VASP (r2SCAN) with the Fermi model gives 60-nm-thick germanium film containing 4×10²⁰ gallium atoms/cm³ on a wafer with 1×10¹⁷ phosphorus atoms/cm³ after heat treatment at 800 °C for 0.03 seconds an active dopant at the surface of 39.8 10¹⁹ cm⁻³.

r2SCAN solubility by mass action in a pair-diffusion simulation gives the junction in Si obtained by diffusing P for 0.001 s at 1170 °C from a 32 nm surface layer at 1×10²¹ cm⁻³ into a substrate with 5×10¹⁸ cm⁻³ B an active dopant at the surface of 26.9 10¹⁹ cm⁻³.